Calculated properties

- alpha-Pt2Si: r2SCAN work of adhesion to the (10−10) face of GaN calculated with the r²SCAN meta-GGA 1.55 J/m², γ_int with GaN(10−10) (r²SCAN) 2.03 J/m², Wad/W_coh on GaN(10−10) (r2SCAN) 0.45